Simulation summary

orthorhombic AgTi2 in #63 by EAM (force field) (remark: doubtful: it relaxed to a cell whose proportions differ from the given one's by over 8%) => energy relative to the I4/mmm order 12.71 meV/atom
Cs3H2F in Cmmm by SOGGA11 => energy relative to the I4/mmm order 0.615 meV/atom
orthorhombic Bi3La4Te in #65 by r2SCAN+SOC (remark: doubtful: it includes the strain energy of another functional's geometry) => energy relative to the I4/mmm order 1.642 meV/atom
tetragonal Br2Cl4Cs2LaNa in #123, P4/mmm order with 33% unlike pairs by HSE06+D3(BJ) (remark: doubtful: it includes the strain energy of another functional's geometry) => energy relative to the I4/mmm order 56.66 meV/atom
Sc4SiSe2S in Pmmm by DFT-LDA (remark: doubtful: it includes the strain energy of another functional's geometry) => energy relative to the I4/mmm order 14.20 meV/atom
monoclinic HfO8Ta3 in #13 by r²SCAN => energy relative to the I4/mmm order -14.91 meV/atom
orthorhombic AlCo4Mn3 in #65, Cmmm order with 42% unlike pairs by BEEF-vdW (remark: doubtful: it includes the strain energy of another functional's geometry) => energy relative to the I4/mmm order 5.945 meV/atom
orthorhombic CoMnTi6 in #47 by BEEF-vdW (remark: doubtful: it includes the strain energy of another functional's geometry) => energy relative to the I4/mmm order -5.437 meV/atom